Computed values

Al2AsSb (R3m, rhombohedral), (11-20) slab, 4.2 Å film
functional: PBEsol
theoretical band gap: 1.72 eV

CoNiSi4 (P4/mmm, tetragonal)
functional: PBE
volume: 13.1 Å³/atom

rocksalt YSb, (0 0 1) slab, 9.2 Å film
functional: PBE
work function: 3.67 eV

PAsO4 (Pnma, orthorhombic)
functional: r²SCAN+D3(BJ)
mean electron effective mass: 1.18 m_e

TiVO4 (Cmmm, orthorhombic), (1 0 0) slab, 6.4 Å film
functional: PBEsol
largest spin moment on one atom: 0.920 μB

PdPtSbI (P3m1, trigonal), (11-20) slab, 6.3 Å film
functional: PBEsol
remark: doubtful
density of states within about 0.2 eV of the Fermi level: 0.216 states/eV per atom

FeNiB2 (P21/m, monoclinic)
functional: PBEsol
shortest distance between two atoms: 1.795 Å

Sc3Y2AlN6 (C2, monoclinic)
functional: PBE
static dielectric constant: 52.4